Simulation summary

Task: estimate the PBEsol result for AlScBi2O6 (space group No. 148).
Answer: orientationally averaged effective hole mass (harmonic average) 1.317 m₀, Hill-averaged shear modulus GH 77.69 GPa, modulus of elasticity (Hill average) 193.3 GPa, elastic stiffness coefficient c11 259.6 GPa and elastic stiffness coefficient c12 96.02 GPa

Q: What does WC give for AuBa4 (space group No. 221)?
A: The ΔHf is -0.3 eV/atom.

Q: What does rVV10 give for TiSO (space group P21212)?
A: The lowest ω_opt(Γ) (< 0 if imaginary) is 63.69 1/cm.

Task: estimate the r²SCAN+rVV10 result for cubic perovskite BaMoO3 (space group Pm-3m).
Answer: calculated bandgap 0.0 eV

Task: estimate the PET-OMAD-S+D3(BJ) (machine-learned potential) result for Y2SSe2 (space group R-3m).
Answer: incompressibility 47 GPa

Task: estimate the TPSS result for Al5Hf (space group No. 65) (uniaxial strain ∥ [001]: +2%).
Answer: density of states within about 0.2 eV of the Fermi energy 0.547 states/eV per atom, E(ε) − E(0) 1.741 meV atom⁻¹ and axial stress under uniaxial loading (tensile positive) 1.919 GPa

Task: estimate the HSE06 result for CdZn5S4Te2 (space group No. 8).
Answer: calculated bandgap 1.8 eV

Task: estimate the r2SCAN result for ZnCdMg6O8 (space group No. 123).
Answer: theoretical density 4.689 g cm⁻³, nearest-neighbor distance averaged over all atoms 2.101 angstrom, cell parameter a 4.320 angstrom, lattice parameter c 8.571 angstrom and average nearest-neighbor distance at the 6-coordinate O site 2.154 angstrom

Q: What does PET-MAD-S 1.6 (machine-learned potential) give for BeHg3Se2Te2 (space group No. 160) (remark: without LO-TO splitting)?
A: The ω_max(Γ) is 492 1/cm.

Task: estimate the BEEF-vdW result for Ga3RhCa (space group No. 107).
Answer: ΔHf -0.5 eV/atom

Q: What does LDA give for Mo5W3 (space group No. 229)?
A: The mean atomic volume is 15 Å³/atom.

Q: What does r2SCAN give for Ag2GeSiS4 (space group Fmm2)?
A: The mean atomic volume is 22 Å³/atom.